Simulation summary

GaN, Sc–vacancy defect pair (Sc(Ga)–V(Ga)), charge 0, spin 3/2, about Cs symmetry, nucleus: Ga with 4 N at 1.92 to 1.95 Å, 1.92 Å from the atom with the most spin, mean of 2 alike
functional: DD-PBE0 on HSE06 geometries
quadrupole coupling eQVzz/h of ⁶⁹Ga: 10.1 MHz
net spin on the atom (in its Voronoi cell): -0.005 electrons

amorphous SiO2 with 4.1 OH per nm², Ti atom (in a molecule with no bond to the surface; bonded to 4 Br) of intact adsorbed TiBr4, coverage 0.69 per nm²
functional: PBEsol ΔSCF on r²SCAN+rVV10 geometries
remark: its lab check passed, but had no case like this; one small patch, and a learned potential made the glass; the surface is metastable, as it has a lower form; its calibration, in a metal, may not carry over; less sure for a transition metal in a compound
core-level Ti 2p3/2 binding energy (from the vacuum level of the adsorbate-free surface, calibrated to one measured line): 463.05 eV

amorphous In-Ga-Zn-O (In:Ga:Zn = 1:1:2), O atom (bonded to 2 In and 1 Zn; 3.21 Å from the defect) at an O vacancy with one H 3.1 Å away (charge -1; as H on metal; the missing O was bonded to 1 In, 1 Ga and 2 Zn; the metals nearest to the vacant site are In at 1.7 Å, In at 2.1 Å, Zn at 2.2 Å, Ga at 2.7 Å and Zn at 3.2 Å)
functional: DFT (r2SCAN)
remark: such values missed their lab check; a learned potential made the glass; metals trap two of the electrons, and in HSE06 such forms are almost never as stable as charge +1; includes a lasting rearrangement of the glass; the sign means little, as η is near 1
quadrupole coupling C_Q of ¹⁷O: 2.12 MHz
field-gradient asymmetry η: 0.94

a-InGaO (In:Ga = 1:2), O atom (bonded to 1 In and 2 Ga at 1.83 to 2.10 Å), defect-free, melt-quenched sample 8
functional: DFT (r2SCAN)
remark: such values missed their lab check; a learned potential made the glass
quadrupole coupling C_Q of ¹⁷O: 5.37 MHz
field-gradient asymmetry η: 0.33

wurtzite CdSe, space group P6₃mc (No. 186), doped with In at 1.39% of the Cd sites (2.4×10^20 cm^-3), non-SOC calculation, ordered array of charge-neutral dopants, undoped r2SCAN+rVV10 cell parameters
functional: DFT (r2SCAN)
remark: not checked against measurements
Fermi level above the conduction band edge (undoped host with as many electrons in rigid bands): 0.813 eV
density of states at the Fermi level (undoped host with as many electrons in rigid bands): 6.7e+20 per eV per cm³

amorphous Ga-Zn oxide (Ga:Zn = 5:1), Ga atom (bonded to 4 O; to 5 O without the defect; 2.04 Å from the defect) at an O vacancy holding two H (charge +2; as one H on metal and a hydroxyl; the missing O was bonded to 3 Ga; nearest metals Ga at 1.9 Å, Ga at 2.0 Å, Ga at 2.1 Å, Zn at 3.0 Å and Ga at 3.1 Å)
functional: HSE06 on r²SCAN geometries
remark: such values missed their lab check; a learned potential made the glass
quadrupole coupling C_Q of ⁷¹Ga: -22.8 MHz

Ir(CH2CHCHCH2)Cp/CH3OH thermal ALD process for Ir on Ir(211), doses: 10 Pa for 2 s then 100 Pa for 10 s, with 5 s purges
functional: a mean-field microkinetic model on rev-vdW-DF2 (worse than guessing on published processes)
remark: this model missed its lab check; every site acts as a step edge in the model; the precursor already loosens a ligand as it lands; the model has no sink for the precursor's carbon, so any that stays limits growth; no growth of Ir, with solid C favoured; that may be false, as this functional puts deposition too far uphill
net Ir growth per cycle (100 °C): 0.00 atoms/nm²

rock-salt ZrN in Fm-3m, vacancy-mediated Ag diffusion on the Zr sublattice, path: the lowest for long-range travel
functional: DFT (r2SCAN)
remark: not checked against measurements
migration barrier: 3.33 eV

pre-reaction complex of the gas-phase protolysis Al(C2H5)2(NH2) + NH3 → Al(C2H5)(NH2)2 + C2H6, multiplicity = 1
functional: ωB97M-V//ωB97X-D3(BJ)
remark: not checked against measurements
enthalpy at 298 K relative to the separated reactants: -83.4 kJ/mol

anatase TiO2 in I41/amd, Mn substitutional on Ti, charge 0, spin 3/2, about D2d symmetry, nucleus: Mn with 6 O at 1.89 to 1.90 Å, part of the defect and with the most spin
functional: r²SCAN on HSE06 geometries
remark: transition-metal guests' couplings missed their lab check; the orbital term is left out, and may be large
isotropic ⁵⁵Mn hyperfine coupling a: -113 MHz
axial ⁵⁵Mn hyperfine coupling b (A∥ = a + 2b): 0.26 MHz

amorphous In-Ga-Zn-O (In:Ga:Zn = 1:4:1), O atom (bonded to 2 In and 1 Ga; to 1 In, 2 Ga and 1 Zn without the defect; 1.82 Å from the defect) at an O vacancy holding one H (charge -1; as H on metal; the missing O was bonded to 1 In, 2 Ga and 1 Zn; nearest metals Ga at 1.7 Å, Zn at 2.1 Å, In at 2.3 Å, Ga at 2.6 Å and Ga at 3.4 Å)
functional: HSE06 on r²SCAN geometries
remark: such values missed their lab check; a learned potential made the glass; metals trap two of the electrons, and in HSE06 such forms are almost never as stable as charge +1; includes a lasting rearrangement of the glass
quadrupole coupling C_Q of ¹⁷O: 3.90 MHz

adsorbate-free Ti(0001), Cl atom (bonded to 3 Ti of the surface) of reacted SiMe3Cl (split into C3H7Si (on Ti), 2 × H (on Ti) and Cl (on Ti)), surface coverage 0.84 nm⁻²
functional: PBEsol ΔSCF on r²SCAN+rVV10 geometries
remark: not checked against measurements; other products may be lower
core-level Cl 2p3/2 binding-energy shift (relative to Cl bonded to Si in gaseous SiMe3Cl, after adding the adsorbate-free surface's work function): -1.23 eV

Si, As–Si defect pair (As(Si)–Si(i)), μ_tot(q = +2) = 1 μB, μ_tot(q = +1) = 0 μB, q = +1 in a metastable atomic configuration
functional: HISS
remark: one charge is never the lowest (negative U); it has rearranged away from the named sites; the pair isn't bound at some charges; from an extrapolated curve; such barriers missed their lab check, and real ones can be far lower
classical capture barrier from the configuration-coordinate curves (hole capture at charge +1): 0.04 eV

a-InGaZnO4 with 6.9 surface OH sites per nm², band of the O-H stretch of OH bonded to Ga (the higher in wavenumber of 2 such; one mode per cell) at the reacting site after the step O-GaMe2* + H2O → O-GaMe(OH)* + CH4 (earlier: GaMe3 binds at O-H and loses Me as CH4), 1.2 nm² supercell
functional: rev-vdW-DF2
remark: not checked against measurements; one small patch, and a learned potential made the glass; the product may have lower forms
infrared intensity (per cell, field normal to the surface): 1.2 km/mol

SiO2/Si0.5Ge0.5(001) strained to Si, O vacancy (charge 0; 0.7 Å into the amorphous SiO2 from the interface; nearest its centre are Si at 1.3 Å, Si at 1.4 Å and O at 2.4 Å) in a stack
functional: PBEsol on HSE06 geometries
remark: atoms' shifts narrowly missed their lab check; one small model of the interface; the alloy is an ordered stand-in
initial-state Si 2p binding-energy shift caused by the defect (one atom 1.3 Å from the defect's centre): 0.01 eV
initial-state Si 2p binding-energy shift caused by the defect (one atom 1.4 Å from the defect's centre): -0.08 eV
initial-state O 1s binding-energy shift caused by the defect (one atom 2.4 Å from the defect's centre): 0.08 eV
initial-state O 1s binding-energy shift caused by the defect (one atom 2.5 Å from the defect's centre, the lower in value of 2 sorts there): -0.01 eV
initial-state O 1s binding-energy shift caused by the defect (one atom 2.5 Å from the defect's centre, the higher in value of 2 sorts there): 0.06 eV
initial-state O 1s binding-energy shift caused by the defect (one atom 2.6 Å from the defect's centre): 0.04 eV

alpha-AlF3 in R-3c, interstitial Au atom, using elemental reference phases for the atomic chemical potentials
functional: r²SCAN with HSE06 band edges
remark: a lower state may be missing; not checked against measurements
formation energy with Fermi level in mid gap: 4.88 eV
most stable charge with Fermi level in mid gap: 1 e

Ta5N6 in P63/mcm, interstitial Zr atom
functional: PBEsol on r²SCAN geometries
remark: not checked against measurements; it pushes an atom of Ta off its site
solution energy (against bulk Zr): -0.30 eV

O on C's site with added H near the interface of nitrided SiO2 on the polar faces of 4H-SiC, 3.3 Å into the 4H-SiC from interface 1, the Si face, (0001), of 4H-SiC against nitrided SiO2
functional: DFT (r2SCAN)
remark: one site in one model; not checked against measurements
passivation reaction energy (negative if exothermic) exchanging atoms with H2 molecules (Fermi level at mid-gap of 4H-SiC): 0.14 eV

Si3H8* dissociation to SiH3SiH2* and SiH3* on the Si-terminated Mo3Si(110) surface at a precoverage of 5.9 I nm⁻², 1.35 nm² surface supercell
functional: rev-vdW-DF2
remark: this method missed its lab check on clean surfaces' barriers; the layer rearranges into a higher form than its reference, and a lower one may exist; no saddle, and the path may rise further
energy of the proposed path's top relative to the gas-phase reactant: 1.19 eV

adsorbed Ni(PF3)4 on Al-terminated NiAl(100)
functional: detailed balance with unit sticking on rev-vdW-DF2
remark: this method missed its lab check on binding energies; some starts fell apart, so it may be short-lived
log10 of the desorption rate constant in s⁻¹ (200 °C): 13.0
log10 of the desorption rate constant in s⁻¹ (300 °C): 13.6
log10 of the desorption rate constant in s⁻¹ (400 °C): 14.0

SiC in P63mc, indium on the silicon sublattice at the Si core of a basal 90° Shockley partial, 4H polytype, Burgers vector 1/3⟨1-100⟩, line along ⟨11-20⟩, glide plane (0001), core structure: glide set, with the single-period reconstruction, one defect per 12.3 Å of line
functional: DFT (r2SCAN)
remark: this method missed its lab check in Si; the clean core has a lower form, which was corrected for
binding energy to the dislocation (positive if they attract, charge -1): 1.04 eV
binding energy to the dislocation (positive if they attract, charge 0): 1.56 eV

Hf0.5Zr0.5O2 + 6.25 at.% Ba (cation basis), orthorhombic Pbca, antipolar, with 3.12% of O sites empty to balance the dopant charge, film constrained in plane to the (001) net of the polar phase, biaxially strained by 0%, own lowest-energy orientation, alloy modeled by one Hf15Zr15Ba2O62 SQS
functional: DFT (LDA)
remark: not checked against measurements
shortest edge of the pseudocubic cell: 4.992 Å
middle edge of the pseudocubic cell: 5.064 Å
longest edge of the pseudocubic cell: 5.240 Å

single Pd atom adsorbed at the B step edge (triangular microfacet) of Cu(111)
functional: r²SCAN+rVV10
remark: this method missed its lab check on barriers
hopping barrier on the upper terrace: 0.041 eV
hopping barrier along the step's foot: 0.401 eV
barrier for descending the step by a hop, from its upper edge: 0.769 eV
Ehrlich-Schwoebel barrier by a hop (descent saddle less terrace saddle): 0.720 eV
barrier for descending the step by exchange, from its upper edge: 0.098 eV
Ehrlich-Schwoebel barrier by exchange (descent saddle less terrace saddle): 0.048 eV

the product complex of the gas-phase ligand exchange Ni(Me-amd)2 + SiH2Cl2 → Ni(Me-amd)Cl + SiH2ClN(C(CH3)(NCH3))(CH3), singlet; Me-amd: N,N'-dimethylacetamidinate
functional: PBE0-D3(BJ)//ωB97X-D3(BJ)
remark: not checked against measurements; spin-contaminated
enthalpy at 298 K relative to the separated reactants: -99.4 kJ/mol

Ni2Si in Pnma, solute Co atoms, chemical potentials bounded by the elemental phases or spontaneous vacancy formation, competing compounds not considered
functional: PBEsol on r²SCAN geometries
remark: not checked against measurements
equilibrium activation energy of diffusion as an interstitial, from its most stable site (Ni-rich): 3.78 eV
equilibrium activation energy of diffusion as an interstitial, from its most stable site (Si-rich): 4.72 eV

PtSSe (S-Pt-Se upward) on HfS2, AbC AcB stacked heterobilayer, stacking listed bottom to top, anions in uppercase, layers strained to a common in-plane lattice constant
functional: rev-vdW-DF2 with spin-orbit coupling
remark: not checked against measurements
valence band maximum relative to the vacuum above (at 0.28 of the way from Γ to K): -5.504 eV
share of the valence band maximum on layer 1 from the bottom: 16 %
share of the valence band maximum on layer 2 from the bottom: 84 %
conduction band minimum relative to the vacuum above (at M): -4.713 eV
share of the conduction band minimum on layer 1 from the bottom: 99 %
share of the conduction band minimum on layer 2 from the bottom: 1 %

Si2N2O in Cmc21, Bi on Si's site, charge -2, spin 1/2, about C1 symmetry, nucleus: Bi with 1 O at 2.08 Å and 1 N at 2.24 Å, part of the defect and with the most spin
functional: PBEsol on HSE06 geometries
remark: this charge is never the stable one
net spin on the atom (in its Voronoi cell): 0.506 electrons

a shorted capacitor of polar (Pca21) Hf0.5Zr0.5O2 (001) between Mo(110) electrodes, 8 cation planes thick, ordered alloy, bcc Mo strained to fit the film, abrupt single-domain model, polarization counted from cubic fluorite, with Ta in place of the metal of the electrode's first plane at its top interface, polarized toward the top interface
functional: PBEsol with a finer k-mesh on r²SCAN+rVV10 geometries
remark: the same calculation in HSE06 missed its lab check
electron barrier (interface that the polarization points away from): 1.33 eV
electron barrier (interface that the polarization points toward): 1.03 eV
hole barrier (interface that the polarization points away from): 2.71 eV
hole barrier (interface that the polarization points toward): 3.02 eV

F-43m SiGe with [S_Ge] = 1.5×10²¹ cm⁻³ (6.25% of Ge sites), neutral dopants arranged periodically in an ordered alloy, fixed undoped r2SCAN cell, without spin-orbit interaction
functional: LAK on r²SCAN geometries
remark: not checked against measurements; its carriers are neither clearly free nor bound
shift of the valence band edge on doping (aligned at the host's cores): -0.193 eV
spectral weight kept by the valence band edge: 92 %
share of the valence band edge on S: 2.6 %

a-GaZnO (Ga:Zn = 1:1), O atom (bonded to 3 Ga; 2.68 Å from the defect) at an O vacancy holding two H (charge 0; as two H on metals; the missing O was bonded to 2 Ga and 1 Zn; nearest metals Ga at 1.7 Å, Ga at 2.9 Å, Ga at 3.1 Å, Zn at 3.6 Å and Ga at 3.7 Å)
functional: LAK on r²SCAN geometries
remark: such values missed their lab check; a learned potential made the glass; includes a lasting rearrangement of the glass
quadrupole coupling C_Q of ¹⁷O: 4.20 MHz

a single Pd adatom at a close-packed step of Au(100)
functional: r²SCAN+rVV10
remark: this method missed its lab check on metal adatoms
adsorption energy at the step's foot, from the free atom (negative if bound): -4.014 eV

WF6* dissociation into WF5* and F* on the Si-terminated (112) surface of tetragonal WSi2 with 7.2 preadsorbed H atoms per nm², 1.24 nm² surface supercell
functional: harmonic transition-state theory on RPBE//rev-vdW-DF2
remark: the layer rearranges into a higher form than its reference, and a lower one may exist; any barrier to entering the layer is left out; only an estimate, as no saddle converged; may be too fast, as any rise to the separated fragments isn't counted
log10 of the reaction probability per collision from the gas (300 °C, if the layer doesn't block it): -9.7